DFT results

MACE-MPA-0 (machine-learned potential) run on Ba3NbO9SrTa (space group P3m1, trigonal) (remark: doubtful: the cell and its end members may not have kept one structure) finished: energy relative to the composition-weighted average of Ba3SrNb2O9 and Ba3SrTa2O9 in their P-3m1 forms = -0.911 meV per atom